{"compound": "ZnNH", "space_group": "Cc, #9", "method": "G0W0@r2SCAN", "computed Eg,dir − Eg (G0W0, no excitonic effects) [eV]": 0.00}
{"compound": "rhombohedral CdTiO₃", "method": "G0W0@r2SCAN", "computed Eg,dir − Eg (G0W0, no excitonic effects) [eV]": 0.11}
{"compound": "Y3Cu3Sb4", "space_group": "I-43d", "method": "G0W0@r2SCAN", "computed Eg,dir − Eg (G0W0, no excitonic effects) [eV]": 0.04}
{"compound": "ScHCl₂", "space_group": "P6₃/mmc, #194", "method": "G0W0@r2SCAN", "computed Eg,dir − Eg (G0W0, no excitonic effects) [eV]": 0.02}
{"compound": "La₂AlO₃N", "space_group": "I4mm, #107", "method": "G0W0@r2SCAN", "computed Eg,dir − Eg (G0W0, no excitonic effects) [eV]": 0.00}
{"compound": "MgI₂", "space_group": "Fd-3m, #227", "method": "G0W0@r2SCAN", "computed Eg,dir − Eg (G0W0, no excitonic effects) [eV]": 0.00}
{"compound": "YTh₂SiN₅", "space_group": "Ccce, #68", "method": "G0W0@r2SCAN", "computed Eg,dir − Eg (G0W0, no excitonic effects) [eV]": 0.00}
{"compound": "Ba2CaB6O12", "space_group": "R-3m", "method": "G0W0@r2SCAN", "computed Eg,dir − Eg (G0W0, no excitonic effects) [eV]": 0.11}
{"compound": "Li₄ZrTiO₆", "space_group": "C2, #5", "method": "G0W0@r2SCAN", "computed Eg,dir − Eg (G0W0, no excitonic effects) [eV]": 0.00}
{"compound": "Sc(SO₄)Br", "space_group": "P4/nmm, #129", "method": "G0W0@r2SCAN", "computed Eg,dir − Eg (G0W0, no excitonic effects) [eV]": 0.12}
{"compound": "MgHfF₆", "space_group": "Fm-3m, #225", "method": "G0W0@r2SCAN", "computed Eg,dir − Eg (G0W0, no excitonic effects) [eV]": 0.00}
{"compound": "Li₂C₂O₄", "space_group": "C2/m, #12", "method": "G0W0@r2SCAN", "computed Eg,dir − Eg (G0W0, no excitonic effects) [eV]": 0.29}
{"compound": "Rb2Mg2AsP", "space_group": "P4mm", "method": "G0W0@r2SCAN", "computed Eg,dir − Eg (G0W0, no excitonic effects) [eV]": 0.07}
{"compound": "KSi₂O₄(OH)", "space_group": "P2₁2₁2₁, #19", "method": "G0W0@r2SCAN", "computed Eg,dir − Eg (G0W0, no excitonic effects) [eV]": 0.01}
{"compound": "LiBePO₄", "space_group": "I-4, #82", "method": "G0W0@r2SCAN", "computed Eg,dir − Eg (G0W0, no excitonic effects) [eV]": 0.50}
{"compound": "Ba2ZrSnO6", "space_group": "Fm-3m", "method": "G0W0@r2SCAN", "computed Eg,dir − Eg (G0W0, no excitonic effects) [eV]": 0.06}
{"compound": "Ca₂WPN₅", "space_group": "P2, #3", "method": "G0W0@r2SCAN", "computed Eg,dir − Eg (G0W0, no excitonic effects) [eV]": 0.22}
{"compound": "KLi₂BO₃", "space_group": "Pnma, #62", "method": "G0W0@r2SCAN", "computed Eg,dir − Eg (G0W0, no excitonic effects) [eV]": 0.00}
{"compound": "RbSc(SeO4)2", "space_group": "P-3", "method": "G0W0@r2SCAN", "computed Eg,dir − Eg (G0W0, no excitonic effects) [eV]": 0.09}
{"compound": "MgHSCl", "space_group": "P6₃mc, #186", "method": "G0W0@r2SCAN", "computed Eg,dir − Eg (G0W0, no excitonic effects) [eV]": 0.00}
{"compound": "NaH₂BS₃O₁₂", "space_group": "C2, #5", "method": "G0W0@r2SCAN", "computed Eg,dir − Eg (G0W0, no excitonic effects) [eV]": 0.00}
{"compound": "CaCO3", "space_group": "P212121", "method": "G0W0@r2SCAN", "computed Eg,dir − Eg (G0W0, no excitonic effects) [eV]": 0.00}
{"compound": "BaGeN₂", "space_group": "Cmce, #64", "method": "G0W0@r2SCAN", "computed Eg,dir − Eg (G0W0, no excitonic effects) [eV]": 0.00}
{"compound": "Ca₂GeSiN₄", "space_group": "I-4, #82", "method": "G0W0@r2SCAN", "computed Eg,dir − Eg (G0W0, no excitonic effects) [eV]": 0.00}